DFT results

Formula; Space group; Functional; Density of states within about 0.2 eV of the Fermi energy [states/eV per atom]
intermetallic YAg2Al; P6_3/mmc; PBEsol; 0.555